Calculated properties

Within rev-vdW-DF2, Mo(CO)5* → Mo(CO)4* + CO* on Si-terminated Mo3Si(110) (remark: this method missed its lab check; a bond is so stretched that an adsorbate may be little more than its pieces; the saddle is mainly another motion than the bond's breaking) is found to have an ETS − EIS, with the adsorbed reactant as initial state of 0.28 eV. CC(O)O* dissociation into CO₂* and C* on Mo(110) was studied in r2SCAN+rVV10//rev-vdW-DF2 (remark: the same calculation in rev-vdW-DF2 missed its lab check), where its ETS − EIS, with the adsorbed reactant as initial state equals 1.17 eV. Within RPBE//rev-vdW-DF2, Cl transfer to the surface, SiCl₃OC(CH₃)(CHC(CH₃)(O))* → SiCl₂OC(CH₃)(CHC(CH₃)(O))* + Cl*, on Ni/Si-terminated NiSi(111) (remark: a lower, chelated state may have been missed; the saddle is mainly another motion than the bond's breaking) is found to have an ETS − EIS, with the adsorbed reactant as initial state of 1.05 eV. the reaction Ru(dmpd)2* → Ru(CH3C(CH)CHC(CH2)CH3)(dmpd)* + H* on Ru(10-15) (dmpd: 2,4-dimethylpentadienyl) was studied in optB88-vdW//rev-vdW-DF2 (remark: the same calculation in rev-vdW-DF2 missed its lab check), where its ETS − EIS, with the adsorbed reactant as initial state equals 0.06 eV and its transition-state energy relative to the gas-phase reactant equals -4.37 eV.